{"formula": "Mo", "sg": "Im-3m", "case": "free-standing 2.23 nm thick (110) film, 10 atomic layers", "xc": "PBEsol on rescaled r2SCAN geometries", "remark": "not checked against measurements", "per-atom excess energy E_exc vs. bulk (0 K) [eV atom⁻¹]": 0.272, "excess energy normalized by the nominal surface area at 0 K [J m-2]": 3.15}
{"formula": "amorphous SiO2 with a surface Si-CH3 density of 4.1 nm⁻²", "case": "surface O atom (bonded to 2 Si, and to Hf of the adsorbate; 2.4 Å below the adsorbate-free surface's top heavy atom) beside intact adsorbed Hf(OMe)4, coverage 0.69 per nm²", "xc": "PBEsol ΔSCF on r2SCAN+rVV10 geometries", "remark": "its lab check passed, but had no case like this; one small patch, and a learned potential made the glass", "O 1s binding energy (referenced to the vacuum level of the adsorbate-free surface, calibrated to one measured line) [eV]": 537.21, "O 1s chemical shift referenced to the substrate's own O 1s line [eV]": -0.09}